First-principles data

WNbS2Se2 [P3m1, trigonal] / DFT (LDA) (remark: doubtful) / electronic density of states near the Fermi level (within about 0.4 eV): 0.389 states/eV per atom
Ta2Nb3VN6 [P3, trigonal] / DFT (r2SCAN) / electronic density of states near the Fermi level (within about 0.4 eV): 0.188 states/eV per atom / energy relative to the composition-weighted average of Ta5VN6 and Nb5VN6 in their P-6 forms: 4.246 meV atom⁻¹
LuCoMnSi2 [I-4m2, tetragonal], neutral Co vacancy, cell size N_atoms = 25 / DFT-PBE / electronic density of states near the Fermi level (within about 0.4 eV): 0.729 states/eV per atom / DOS spin polarization near EF: -27.56 % / cell spin magnetic moment: 11.28 μ_B / highest spin magnetic moment among all atomic sites: 1.966 μ_B
Heusler Co2MnGa / DFT (r2SCAN) / electronic density of states near the Fermi level (within about 0.4 eV): 0.728 states/eV per atom / DOS spin polarization near EF: 16.17 % / highest spin magnetic moment among all atomic sites: 2.885 μ_B; vs experimental value: ordered moment 3 μB (L21, for Mn)